Calculations on FeGa₂Te₄ (space group #111) (uniaxially strained by -3.6% along [001]) with PET-OMat-S (machine-learned potential) (remark: not the ground state; without LO-TO splitting) yield a top optical phonon of 216 cm⁻¹.